Calculated properties

We ran r2SCAN on the (110) facet of galena (PbS) (6.4 Å film) (remark: doubtful: it includes the strain energy of another functional's geometry) and found that its surface energy σ is 0.7 J m-2.

We ran HSE06 on the (0001) facet of ScInO3 (R-3, rhombohedral) (4.7 Å film) and found that its ionization energy is 6.1 eV.